Computed values

Compound & Symmetry & Method & E_form [eV atom⁻¹] & experiment \\
\hline
Ti2CuN & #194 & r2SCAN & -0.99 & - \\
Y2CI2 & #164 & r2SCAN+rVV10 & -1.21 & - \\
SnGeTe2 & #123 & r2SCAN & -0.10 & - \\
HoRu2P2 & #139 & r2SCAN & -1.13 & - \\
CoF2 & Fm-3m & r2SCAN+U & -2.33 & CoF2 (P42/mnm): formation enthalpy -2.3 eV/atom (single crystal, 298 K) \\
BaAuSi & #194 & r2SCAN & -0.66 & - \\
PtSiS & #61 & r2SCAN & -0.80 & - \\
Au2GeS3 & #36 & r2SCAN & -0.21 & - \\